Calculated properties

SnICl in P6_3mc / r²SCAN+rVV10 / density: 4.48 g/cm³ / energy above competing phases: 67 meV/atom / cohesive energy: 2.90 eV/atom
LaTcSi3 in I4mm / DFT (PBEsol) / density: 5.86 g/cm³ / states at Fermi level: 0.43 per eV per atom
GdMo2Al4 in I4/mmm / r2SCAN meta-GGA / density: 6.26 g/cm³ / energy above competing phases: 27 meV/atom / cohesive energy: 4.63 eV/atom / states at Fermi level: 0.49 per eV per atom
ZrRuH in P4/mmm / DFT (PBE) / density: 8.51 g/cm³ / energy above competing phases: 88 meV/atom / cohesive energy: 5.49 eV/atom / states at Fermi level: 0.48 per eV per atom
TiS in P63/mmc / r2SCAN meta-GGA / density: 4.48 g/cm³ / energy above competing phases: 65 meV/atom / cohesive energy: 5.40 eV/atom / states at Fermi level: 0.71 per eV per atom [experimental value: density 4.46 g/cm³]
KCuTiTe3 in Cmcm / r²SCAN+rVV10 / density: 5.40 g/cm³ / energy above competing phases: 31 meV/atom / cohesive energy: 3.70 eV/atom / states at Fermi level: 0.10 per eV per atom
PdZr2Se4 in Pm / r2SCAN meta-GGA / density: 6.04 g/cm³ / energy above competing phases: 46 meV/atom / cohesive energy: 4.97 eV/atom
CuGePS in Pca21 / r2SCAN meta-GGA / density: 4.42 g/cm³ / cohesive energy: 3.81 eV/atom
HgTeO3 in Aem2 / r²SCAN+rVV10 / density: 8.51 g/cm³ / energy above competing phases: 82 meV/atom / cohesive energy: 3.16 eV/atom [experimental value: HgTeO3 (phase not stated): density 7.66 g/cm³]
HoIn in Pm-3m / r2SCAN meta-GGA / density: 9.00 g/cm³ / energy above competing phases: 9 meV/atom / states at Fermi level: 0.46 per eV per atom
Rb3HfSbS2 in Cm / DFT (PBE) / density: 4.05 g/cm³ / energy above competing phases: 45 meV/atom / cohesive energy: 3.45 eV/atom
AuGaAl in F-43m / r2SCAN meta-GGA / density: 8.90 g/cm³ / energy above competing phases: 3 meV/atom / cohesive energy: 3.64 eV/atom / states at Fermi level: 0.28 per eV per atom
Cs8Ta7SbF48 in R-3 / r2SCAN meta-GGA / density: 4.55 g/cm³ / energy above competing phases: 26 meV/atom / cohesive energy: 5.07 eV/atom
CsHfF5 in P4/m / r²SCAN+rVV10 / density: 4.77 g/cm³ / energy above competing phases: 99 meV/atom / cohesive energy: 5.52 eV/atom
LiMgN in F-43m / rev-vdW-DF2 / density: 2.43 g/cm³ [experimental value: LiMgN (antifluorite type): density 2.41 g/cm³]
CsBrF2 in R-3m / r²SCAN+rVV10 / density: 4.62 g/cm³ / energy above competing phases: -46 meV/atom / cohesive energy: 2.96 eV/atom